Calculated properties

According to PET-OMat-S (machine-learned potential), neutral In on the Ga site (In_Ga) in GaInBP3 in Imm2 (30 atoms per supercell, pure elements as reference) has a formation energy of 0.89 eV. At the HSE12s level, Ni5Pd2Fe in I4/mmm shows a density of states within about 0.2 eV of the Fermi level of 0.335 states/eV per atom and a spin polarisation near the Fermi level of -36.81 %. According to PBEsol, hexagonal NiSrO3 in P63/mmc (remark: doubtful: the cell is unstable against strain in DFT) has an elastic constant C11 of 185.3 GPa, an elastic constant C12 of 63.56 GPa, an elastic constant C13 of 43.01 GPa, an elastic constant C33 of 265.6 GPa and an elastic constant C44 of -18.73 GPa. According to PBEsol, Ag-site Na (Na_Ag) in AgTi2 in I4/mmm (20% Na doping) has a density of states within about 0.4 eV of the Fermi level of 0.839 states/eV per atom. At the r2SCAN level, Al2Ni5CoNb4 in Amm2 shows a volume of 13.2 Å³ per atom. According to vdW-DF3-opt1, a neutral vacancy on the Au sublattice (V_Au) (site 1 of 7) in In3CuAu12 in Amm2 (32 atoms/cell) has a density of states within about 0.4 eV of the Fermi level of 0.325 states/eV per atom. At the HSE06 level, BeGeSb2 in I-42d shows a calculated smallest direct gap of 0.950 eV and a hole mass (harmonic mean over directions) of 0.153 m_e. According to r2SCAN, W6LuLa3O24 in P1 has an onset of strong absorption (10 per μm) of 4.471 eV, a reflectance at 589 nm of 13.47 %, a refractive index at 589 nm of 2.160, an extinction coefficient at 589 nm of 0.000, a refractive index at 193 nm of 2.084 and an extinction coefficient at 193 nm of 1.105.